Simulation summary

| Formula | Symmetry | Case | lab value | Method | Remark | Result |
|---|---|---|---|---|---|---|
| ordered Hf0.25Ti0.75Si0.5Ge0.5 | Pm | uniaxial strain ε = -2% along [100] | - | DFT-PBEsol | - | density of states within about 0.2 eV of the Fermi energy 0.278 states/eV per atom; E(ε) − E(0) 5.268 meV atom⁻¹; longitudinal stress in uniaxial tension (+) or compression (−) -5.132 GPa |
| niobium molybdenum carbide (Nb3Mo3C4) | P4mm | at a pressure of 7.5 GPa | - | DFT-PBEsol | - | density of states within about 0.2 eV of the Fermi energy 0.467 states/eV per atom |
| NiAs-type MoN | - | uniaxial strain ε = -1.5% along [1-100] | - | LAK | - | density of states within about 0.2 eV of the Fermi energy 0.463 states/eV per atom; average vF 7.032 10⁵ m/s |
| ordered Mo0.25W0.75 | Ama2 | - | - | r2SCAN+SOC | doubtful | density of states within about 0.2 eV of the Fermi energy 0.368 states/eV per atom |
| zirconium tantalum silicide (ZrTaSi2) | Amm2 | in the TiTaSi2 lattice | - | DFT-PBE | - | density of states within about 0.2 eV of the Fermi energy 0.499 states/eV per atom; average vF 5.900 10⁵ m/s |
| Ni6BSi2 | P-62m | - | - | DFT (LDA) | - | density of states within about 0.2 eV of the Fermi energy 0.438 states/eV per atom |
| intermetallic CuAl2 | P-3m1 | - | - | DFT-PBE | - | density of states within about 0.2 eV of the Fermi energy 0.270 states/eV per atom; average vF 9.402 10⁵ m/s |
| Ag | - | - | shear modulus = 29 GPa (fcc), Young's modulus = 75 GPa (293 K), C11 = 124 GPa (fcc, 298 K), C12 = 90 GPa (fcc, single crystal) | r2SCAN+rVV10 | - | density of states within about 0.2 eV of the Fermi energy 0.254 states/eV per atom; average vF 14.76 10⁵ m/s; VRH shear modulus G 33.83 GPa; Hill-averaged Young's modulus 92.27 GPa; stiffness matrix element C11 136.6 GPa; stiffness matrix element C12 100.9 GPa |